Simulation summary

* bare Ir(111) slab, surface Ir atom (bonded to H and 9 Ir, and to N of the adsorbate; 0.3 Å above the adsorbate-free surface's top heavy atom) beside the adsorbed product of the step NH2* → NH* + H* (earlier: NH2 is adsorbed alone), adsorption density 0.98 nm⁻²: PBEsol ΔSCF on r2SCAN+rVV10 geometries (remark: the product may have lower forms) BE(Ir 4f7/2) relative to the Fermi edge with single-line experimental calibration 60.83 eV, Ir 4f7/2 core-level shift with respect to the substrate line 0.02 eV